orthorhombic LaCrC₂ (Amm2, No. 38)
functional: PBEsol
magnetic moment: 0.3 μB/atom

MoCr3Al2C2 (P3m1), +1% biaxial strain in the (10-10) plane, other dimensions held
functional: OFR2
density of states within about 0.2 eV of the Fermi level: 0.769 states/eV per atom

TiNb4Mo (F-43m)
functional: HSE06
lowest optical phonon at the zone centre (negative if imaginary): 111.6 cm⁻¹

BaPbZr2O6 (Amm2), on the lattice of BaPbTi2O6
functional: PBEsol0
calculated smallest direct gap: 5.307 eV

tetragonal Sr₂Lu₂O₅ (P4/mmm, No. 123)
functional: r2SCAN
volume: 16 Å³/atom

orthorhombic iron tetraboride, ε_biax = -1.5% in the (001) plane
functional: r2SCAN+rVV10
density of states within about 0.2 eV of the Fermi level: 0.332 states/eV per atom

tetragonal Ca₃HfGeO₇ (I4mm, No. 107)
functional: MACE-MPA-0 (machine-learned potential)
remark: without LO-TO splitting
highest zone-center phonon: 760 cm-1

tetragonal Mg₄CeNdSi₄ (I4/mmm, No. 139)
functional: PBEsol+SOC
magnetic moment: 0.4 μB/atom

Cr (Im-3m), +4.5% shear strain between [001] and [110]
functional: r2SCAN
density of states within about 0.2 eV of the Fermi level: 0.624 states/eV per atom
mean Fermi velocity: 5.621 10⁵ m/s
energy relative to the unstrained cell: 6.538 meV/atom

kyanite (Al₂SiO₅) (P1̄, No. 2), ε_biax = +2% in the (001) plane
functional: DD-r2SCANH
remark: doubtful: a label or description may not fit the structure that was computed
calculated smallest direct gap: 9.488 eV
experiment: unstrained Al2SiO5 (kyanite, P-1): band gap 9.4 eV (300 K, normal-incidence specular reflectance)

AsTaO4 (P-4m2)
functional: PBE0@PBE
calculated smallest direct gap: 3.568 eV

monoclinic InAsS (C2/m, No. 12), in the InSbS lattice
functional: rev-vdW-DF2
calculated band gap: 0.5 eV

1T-niobium(IV) telluride, -0.8% uniaxial strain parallel to [112̄0]
functional: HSE06+D3(BJ)
density of states within about 0.2 eV of the Fermi level: 0.485 states/eV per atom
mean Fermi velocity: 5.929 10⁵ m/s
energy relative to the unstrained cell: 0.611 meV/atom
uniaxial stress, positive in tension: -0.916 GPa

rhombohedral Ti₂V₃Mo (R3̄m, No. 166)
functional: optB88-vdW
density of states within about 0.2 eV of the Fermi level: 1.690 states/eV per atom

monoclinic Mn₈Te₃Se₅ (Cm, No. 8)
functional: SOGGA
remark: not the ground state
magnetic moment: 1.5 μB/atom

hexagonal V₄AuAlB₂ (P6̄m2, No. 187), in the V₄AuAlC₂ lattice
functional: PBEsol
bulk modulus: 215 GPa

tetragonal WNb₆ (I4/mmm, No. 139)
functional: PBEsol
volume: 17 Å³/atom

triclinic InGa₃SbAs₃ (P1, No. 1)
functional: r2SCAN
transverse speed of sound in a polycrystal: 2.641 km/s
elastic Debye temperature: 296.0 K

Mg3CdPbO6 (R3m)
functional: r2SCAN
volume: 14 Å³/atom

rhombohedral Be₂Zn₃S₅ (R3m, No. 160), +2.4% uniaxial strain parallel to [0001]
functional: r2SCAN
energy relative to the unstrained cell: 4.830 meV/atom
uniaxial stress, positive in tension: 3.703 GPa

orthorhombic InAl₇N₂P₆ (Pmm2, No. 25), -1.2% uniaxial strain parallel to [010]
functional: PBEsol
energy relative to the unstrained cell: 1.128 meV/atom
uniaxial stress, positive in tension: -1.650 GPa

rhombohedral Co₃Al₂Se₆ (R3, No. 146), magnetic moments in a 120° arrangement
functional: HSE06
largest spin moment on one atom: 2.373 μB

triclinic C₈H₇BrO₂ (P1̄, No. 2), ε_biax = -1% in the (001) plane
functional: rVV10
remark: doubtful
hole mass (harmonic mean over directions): 2.699 m_e

rhombohedral Mg₃V₂Se₈ (R3̄m, No. 166)
functional: optB86b-vdW
remark: doubtful: the gap is so narrow that the bands may be inverted
hole mass (harmonic mean over directions): 0.393 m_e